r²SCAN run on HfO₂ (Pca2₁), pair made of magnesium replacing hafnium and zirconium replacing hafnium (remark: the host may rearrange around Mg_Hf–Zr_Hf(+1); the host may rearrange around Mg_Hf(+1)) finished: E_bind ((Mg_Hf-Zr_Hf)• from Mg_Hf• + Zr_Hf×, positive means attraction) = 0.45 eV